DFT results

## Sb$_3$O$_4$I in P4/mmm
DFT (PBEsol) results
elastic constant C13: 38.47 GPa
elastic constant C33: 81.86 GPa
elastic constant C44: 30.94 GPa
Poisson's ratio (Hill average): 0.269
longitudinal speed of sound in a polycrystal: 4.366 km/s
transverse speed of sound in a polycrystal: 2.454 km/s

## YInS$_2$ in R3m
DFT (PBEsol) results
elastic constant C13: 28.74 GPa
elastic constant C33: 90.86 GPa
elastic constant C44: 17.60 GPa
Poisson's ratio (Hill average): 0.290
longitudinal speed of sound in a polycrystal: 4.094 km/s
transverse speed of sound in a polycrystal: 2.225 km/s

## BeZn$_2$CdS$_4$ in P-42m
DFT (PBEsol) results
elastic constant C13: 62.76 GPa
elastic constant C33: 102.4 GPa
elastic constant C44: 43.98 GPa
Poisson's ratio (Hill average): 0.314
longitudinal speed of sound in a polycrystal: 5.412 km/s
transverse speed of sound in a polycrystal: 2.816 km/s

## Li$_4$SrBi$_2$ in R-3m
DFT (PBEsol) results
elastic constant C13: 8.77 GPa
elastic constant C33: 59.57 GPa
elastic constant C44: 17.66 GPa
Poisson's ratio (Hill average): 0.177
longitudinal speed of sound in a polycrystal: 3.370 km/s
transverse speed of sound in a polycrystal: 2.110 km/s

## Zn2SiO4 in I-42m
DFT-LDA results
elastic constant C13: 101.0 GPa
elastic constant C33: 117.7 GPa
elastic constant C44: 51.20 GPa
Poisson's ratio (Hill average): 0.365
longitudinal speed of sound in a polycrystal: 5.870 km/s
transverse speed of sound in a polycrystal: 2.705 km/s

## Ca$_2$PdIn in P4/mmm
DFT (PBEsol) results
elastic constant C13: 42.45 GPa
elastic constant C33: 54.09 GPa
elastic constant C44: 30.16 GPa
Poisson's ratio (Hill average): 0.306
longitudinal speed of sound in a polycrystal: 3.836 km/s
transverse speed of sound in a polycrystal: 2.027 km/s

## ordered Mg$_{0.2}$Hg$_{0.4}$Zn$_{0.4}$Se in I-4m2
DFT (PBEsol) results
elastic constant C13: 47.96 GPa
elastic constant C33: 70.44 GPa
elastic constant C44: 24.70 GPa
Poisson's ratio (Hill average): 0.351
longitudinal speed of sound in a polycrystal: 3.593 km/s
transverse speed of sound in a polycrystal: 1.723 km/s

## MgSnTe2 in P3m1
DFT (PBEsol) results
elastic constant C13: 27.36 GPa
elastic constant C33: 53.70 GPa
elastic constant C44: 8.72 GPa
Poisson's ratio (Hill average): 0.358
longitudinal speed of sound in a polycrystal: 3.227 km/s
transverse speed of sound in a polycrystal: 1.518 km/s

## ZnSiN$_2$ in R3m
rev-vdW-DF2 results
elastic constant C13: 87.29 GPa
elastic constant C33: 353.6 GPa
elastic constant C44: 75.56 GPa
Poisson's ratio (Hill average): 0.277
longitudinal speed of sound in a polycrystal: 7.910 km/s
transverse speed of sound in a polycrystal: 4.392 km/s

## BaCdTe2 in I-4m2
DFT (PBEsol) results
elastic constant C13: 26.14 GPa
elastic constant C33: 69.74 GPa
elastic constant C44: 12.47 GPa
Poisson's ratio (Hill average): 0.315
longitudinal speed of sound in a polycrystal: 3.139 km/s
transverse speed of sound in a polycrystal: 1.632 km/s

## Cd2ZnS2Te in P3m1
HSE06 hybrid DFT results
elastic constant C13: 35.65 GPa
elastic constant C33: 100.5 GPa
elastic constant C44: 17.22 GPa
Poisson's ratio (Hill average): 0.335
longitudinal speed of sound in a polycrystal: 3.953 km/s
transverse speed of sound in a polycrystal: 1.967 km/s

## Cs2SeCl4Br2 in I4/mmm
HISS results
elastic constant C13: 6.20 GPa
elastic constant C33: 14.12 GPa
elastic constant C44: 6.03 GPa
Poisson's ratio (Hill average): 0.254
longitudinal speed of sound in a polycrystal: 2.172 km/s
transverse speed of sound in a polycrystal: 1.247 km/s